compound, system, method, remark, molecular adsorption energy (negative if bound) [eV]
"bare cubic TaN(100), distorted", "pyridine adsorbed, 1.54 nm² cell", r²SCAN+rVV10, not checked against measurements; a structure isn't fully relaxed; the ideal slab's distortion is peculiar to this cell, -2.55
"ZnO(0001) (wurtzite, hydroxylated, bridging OH 5.6/nm²)", "bis(ethylcyclopentadienyl)ruthenium adsorbed on a full inhibitor layer of (dimethylamino)trimethylsilane (bound by SiMe3(NMe2) + H* → SiC3H9* + C2H7N; 2.8 per nm²), less one molecule per cell,, 1.44 nm² supercell", HSE06-D3(BJ)//r²SCAN+rVV10, not checked against measurements; the polar slab has an unscreened field, -1.08
Cu(111) (clean surface), "bis(ethylcyclopentadienyl)ruthenium adsorbed on a full inhibitor layer of p-toluidine (bound by toluidine → C7H8N* + ½ H2; 4.0 per nm²), 1.48 nm² supercell", r²SCAN+rVV10, not checked against measurements, -0.63
amorphous HfO2 film surface with an areal OH density of 6.7/nm², "tetrakis(dimethylamido)hafnium adsorbed on a full inhibitor layer of (dimethylamino)dimethyl(3,3,3-trifluoropropyl)silane (bound by SiMe2(C2H4CF3)(NMe2) + H* → SiC5H10F3* + C2H7N; 1.7 per nm²), less one molecule per cell,, 1.19 nm² supercell", HSE06-D3(BJ)//r²SCAN+rVV10, not checked against measurements; one patch of a glass that a learned potential made, -1.52